First-principles data

r2SCAN+rVV10 predicts that monoclinic La4BiSbSe2 (P2/m) has a bulk elastic modulus of 64 GPa.
r2SCAN+rVV10 predicts that trigonal SrMg2As2 (P-3m1) has a bulk elastic modulus of 54 GPa.
r2SCAN meta-GGA predicts that tetragonal Sc2Si (P4/nmm) has a bulk elastic modulus of 85 GPa.
r2SCAN meta-GGA gives tetragonal Ba2PdPt3Ga4 (P-4m2) a bulk elastic modulus of 88 GPa.
r2SCAN meta-GGA gives tetragonal LaCo4Ge4 (I4/m) a bulk elastic modulus of 114 GPa.
r2SCAN meta-GGA predicts that tetragonal SrScIn (P4/nmm) has a bulk elastic modulus of 36 GPa.
r2SCAN meta-GGA predicts that tetragonal Sm2ReO5 (P4/n) has a bulk elastic modulus of 147 GPa.
r2SCAN+rVV10 predicts that Bi3SbS6 (P21/m) has a bulk elastic modulus of 34 GPa.
r2SCAN meta-GGA gives Na2SO3 (P-3) a bulk elastic modulus of 47 GPa.
r2SCAN meta-GGA predicts that Sc2WMn3 (C2/m) has a bulk elastic modulus of 80 GPa.
r2SCAN meta-GGA gives orthorhombic HoScS3 (Pnma) a bulk elastic modulus of 82 GPa.
r2SCAN meta-GGA gives Mn2ZrS4 (P4122) a bulk elastic modulus of 70 GPa.
r2SCAN+rVV10 predicts that monoclinic Cu2ZrTe3 (C2/m) has a bulk elastic modulus of 49 GPa.
r2SCAN+rVV10 gives triclinic C9H6O7Sr (P-1) a bulk elastic modulus of 26 GPa.
r2SCAN+rVV10 gives monoclinic Hf2TiS6 (C2/m) a bulk elastic modulus of 39 GPa.
r2SCAN meta-GGA gives Sc2CuSi (Amm2) a bulk elastic modulus of 95 GPa.